crystal, space group, method, remark, alloy formation enthalpy from the R-3c parent compounds NaBa3BiO6 and NaBa3SbO6 [meV per atom]
Na2Ba6BiSbO12, R-3, HSE06+D3(BJ), doubtful: it includes the strain energy of another functional's geometry, 0.859